Calculated properties

monoclinic ordered GeSe₁.₅S₀.₅ (Cm), conduction-band electrons | r2SCAN+SOC | peak τ-scaled power factor σS²/τ at room temperature: 3.0 ×10¹⁰ W/(m K² s) | peak τ-scaled power factor σS²/τ at 600 K: 9.3 ×10¹⁰ W/(m K² s) | peak τ-scaled power factor σS²/τ at 900 K: 19 ×10¹⁰ W/(m K² s)
orthorhombic SrNb₂O₄ (Pbcm), conduction-band electrons | r2SCAN+SOC | peak τ-scaled power factor σS²/τ at room temperature: 18 ×10¹⁰ W/(m K² s) | peak τ-scaled power factor σS²/τ at 600 K: 34 ×10¹⁰ W/(m K² s) | peak τ-scaled power factor σS²/τ at 900 K: 45 ×10¹⁰ W/(m K² s)
rhombohedral CsBO₂ (R-3c), holes | HSE06+SOC (remark: The holes are so heavy that they may hop rather than move in bands, which the calculation assumes) | peak τ-scaled power factor σS²/τ at room temperature: 5.6 ×10¹⁰ W/(m K² s) | peak τ-scaled power factor σS²/τ at 600 K: 4.1 ×10¹⁰ W/(m K² s) | peak τ-scaled power factor σS²/τ at 900 K: 3.0 ×10¹⁰ W/(m K² s)
Au3P11 (Cm), electrons | HSE06+SOC | peak τ-scaled power factor σS²/τ at room temperature: 13 ×10¹⁰ W/(m K² s) | peak τ-scaled power factor σS²/τ at 600 K: 30 ×10¹⁰ W/(m K² s) | peak τ-scaled power factor σS²/τ at 900 K: 41 ×10¹⁰ W/(m K² s)